compound & symmetry & method & largest spin moment within a sphere [μB] \\
\hline
CuVO3F & P-1 & r²SCAN+U & 0.74 \\